PET-MAD-S 1.6 (machine-learned potential) predicts that Y8Ca(110) (I4/mmm) (thickness t = 22.6 Å) has a surface energy of 1.12 J/m2.
DFT (r2SCAN) predicts that barium indate (C2/m) has an energy of formation of -2.29 eV/atom.
OFR2 predicts that neutral Va(O) in Zr4C2NO (R-3m) (32-atom host supercell) has a density of states within about 0.4 eV of the Fermi level of 0.311 states/eV per atom.
HSE12 predicts that the (010) surface of MgPb2SnSe4 (C2/m) (8.3 Å film) has an electron affinity of 3.12 eV.
rVV10 predicts that a sheet of Ge2PtSe2Te2 (C2/m) (1 layer) has an energy of formation of -0.14 eV/atom.
DFT (r2SCAN) gives Y3ZnAl2 (P4/mmm) a lattice constant a of 3.552 Å and a lattice constant c of 11.01 Å.
BEEF-vdW gives CdAs4 (P21/c) a volume of 26.1 Å³/atom.
WC gives neutral Ag(Rh) (site 2 of 3) in Sn3AgRh4Sr2 (P-4m2) (30-atom cell, μi = μi(pure element)) (remark: doubtful: it includes the strain energy of another functional's geometry) a defect formation energy of 0.92 eV.
hybrid DFT (HSE06) predicts that FeRuLaP2(100) (I-4m2) (thickness t = 3.9 Å) (remark: doubtful) has a work function of 4.37 eV.
r2SCAN+D3(BJ) predicts that Cd(Ga) (next to 1 Ga and 3 Se) in Ga3InTe2Se2 (R3m) (1 out of 12) has a lattice constant a of 4.012 Å, a lattice constant c of 49.22 Å, a mean distance from the doped site to its 4 nearest neighbours of 2.629 Å and a change in volume per atom of 0.097 %.
HISS gives the (100) surface of V5Au (Cmmm) (8.7 Å film) a calculated band gap of 0.00 eV.
DFT (r2SCAN) gives neutral Va(Sb) (next to 2 Sn and 2 Zn) in SnGaZnSb3 (Imm2) (30-atom host supercell) a mean outward shift of the defect site's first shell of neighbours of -0.055 Å and a largest shift of a host atom of 0.498 Å.
DFT (r2SCAN) gives the (110) surface of TiNbPdZn (P4mm) (5.9 Å film) a density of states within about 0.2 eV of the Fermi level of 0.837 states/eV per atom.
r2SCAN+rVV10 gives PbCoLaGeSi (Imm2) a volume of 20.4 Å³/atom.
DFT (LDA) gives Zr(Sc) (14-fold site) in Sc3Mg5 (Cmmm) (1 out of 12) (remark: doubtful: it includes the strain energy of another functional's geometry) a substitution energy of 0.31 eV.
hybrid DFT (HSE06) predicts that PdCoPt6Fe8 (P-1) (remark: doubtful: it includes the strain energy of another functional's geometry) has an energy of mixing from Fe4Pt3Co and Fe4Pt3Pd in the C2/m structure of -25.89 meV/atom.
DFT (r2SCAN) gives SnSiGe2 (Imm2) an energy of formation of 0.09 eV/atom.
HSEsol+SOC gives neutral Va(O) (4-fold site) in WYO4 (Cmmm) (24-atom host supercell) a density of states within about 0.4 eV of the Fermi level of 0.018 states/eV per atom.
hybrid DFT (HSE06) predicts that SnS2 (Fd-3m) has a volume of 23.5 Å³/atom.
DFT (LDA) gives N(O) (site 2 of 3) in TaCsP2O8 (C2/m) (1 out of 24) a net spin moment of the cell of 1 μB and a largest spin moment on one atom of 0.833 μB.
r2SCAN+D3(BJ) predicts that an atomically thin sheet of Sc2CF2 (P-3m1) (4-layer) has an ionization energy of 4.98 eV.
hybrid DFT (HSE06) predicts that the (10-10) surface of La2Cu3Ga6 (P-62m) (19.7 Å film) (remark: doubtful: the cells may differ in a second way, such as a distortion that only some of them made, so their differences needn't come from the stated change) has a work function of 3.55 eV.
DFT (r2SCAN) predicts that Bi2Ni2ZrMg(110) (I-42d) (thickness t = 6.6 Å) has a surface energy of 1.24 J/m2.
OFR2 gives neutral Va(Hf) (11-fold site) in Bi2GaHf6 (P-62m) (27-atom host supercell) a density of states within about 0.4 eV of the Fermi level of 0.545 states/eV per atom.
DFT-PBEsol gives Cs(Ba) (site 2 of 2) in W2Ba3O9 (R-3m) (1 out of 6) a net spin moment of the cell of 1 μB and a largest spin moment on one atom of 0.132 μB.
GAM gives a sheet of InSiTe3 (P-31m) (3 layers) a hole mass (harmonic mean over directions) of 0.327 m_e.
DFT (r2SCAN) gives In4SrBaO8 (Pm) a mean electron mass of 0.32 m_e.
HISS+SOC gives ordered LaP0.8As0.2(010) (Immm) (thickness t = 12.0 Å) a calculated band gap of 0.29 eV.
MS-B86bl gives NiTaSi(11-20) (R-3m) (thickness t = 3.9 Å) a density of states within about 0.2 eV of the Fermi level of 0.943 states/eV per atom.
r2SCAN+SOC gives In3AuSr3Ge2(10-10) (P-62m) (thickness t = 19.6 Å) a density of states within about 0.2 eV of the Fermi level of 0.324 states/eV per atom.
r2SCAN+rVV10 gives NbCr4Ga (F-43m) a density of states within about 0.4 eV of the Fermi level of 0.568 states/eV per atom.
hybrid DFT (HSE06) predicts that Te substituting for Se in TiSn3S6Se2 (C2) (1 in 4) has a substitution energy of 0.60 eV.